At the r2SCAN level, cubic AlGd$_{3}$C in Pm-3m shows an abs. cross section per particle volume (small sphere in water, 400–700 nm) of 15 μm²/μm³ and an abs. cross section per particle volume (small sphere in water, 700–1350 nm) of 5.0 μm²/μm³.
According to r2SCAN, hexagonal nickel germanide (NiGe) in P6$_{3}$/mmc has an abs. cross section per particle volume (small sphere in water, 400–700 nm) of 18 μm²/μm³ and an abs. cross section per particle volume (small sphere in water, 700–1350 nm) of 5.9 μm²/μm³.